First-principles data

YCuSnS3 [Cmcm] by r2SCAN meta-GGA => mean Bader charge (Y) 1.98 e, mean Bader charge (Cu) 0.40 e, mean Bader charge (Sn) 1.16 e, mean Bader charge (S) -1.18 e
rhombohedral Mg₃Pd₃In [R3̄m] by r2SCAN meta-GGA => mean Bader charge (Mg) 1.55 e, mean Bader charge (Pd) -1.61 e, mean Bader charge (In) 0.20 e